YRhPtAu (space group #47)
functional: PBEsol
lowest zone-center optical phonon frequency (negative if imaginary): 99.27 1/cm

Ta3V2 (space group #139)
functional: HLE17
density of states within about 0.2 eV of the Fermi energy: 1.797 states/eV per atom